## amorphous InGaZnO$_{4}$ quenched at 3 K/ps, Ga atom (neighbours O at 1.82, 1.84 and 1.96 Å; H at 1.72 and 1.76 Å; nearest metal Zn at 2.89 Å; 1.66 Å from the defect) at an O vacancy holding two H (charge 0; as two H on metals; the missing O was bonded to 2 In, 1 Ga and 1 Zn; nearest metals Ga at 1.7 Å, Zn at 2.0 Å, In at 2.2 Å, In at 2.6 Å and Zn at 3.3 Å)
r2SCAN ΔSCF results
remark: not checked against measurements; a learned potential made the glass
ΔBE(Ga 2p) relative to the Ga mean in the defect-free film: -0.21 eV